Task: estimate the r2SCAN result for tetragonal BiCuBr₄ in I4₁/a, No. 88.
Answer: magnetization M 0.00 Bohr magnetons per atom